First-principles data

crystal & symmetry & theory & result \\
\hline
Al15Cr3Ta2 & #69 & PBE & net magnetic moment 0.00 μB per atom \\
AuPt2CaSi & #129 & r2SCAN & volume 18.4 Å³ per atom \\
BiLiF4 & #59 & HSE06 & formation energy -2.63 eV per atom \\
AlMoMn2 & #225 & BEEF-vdW & formation energy -0.18 eV per atom \\